Compound, System, Method, max. bond angle Cl-Hf-O [degrees]
gaseous HfCl4(OMe2), name: tetrachloro(dimethyl ether)hafnium, ωB97X-D3(BJ), 177
gaseous HfCl4(thf)⁺, "doublet, cation of: tetrachloro(tetrahydrofuran)hafnium", ωB97X-D3(BJ), 149
gaseous HfCl3(OH)⁻, "doublet, anion of: trichloro(hydroxo)hafnium", ωB97X-D3(BJ), 144
gaseous HfCl3(OSiH3)⁻, "doublet, anion of: trichloro(siloxo)hafnium", ωB97X-D3(BJ), 145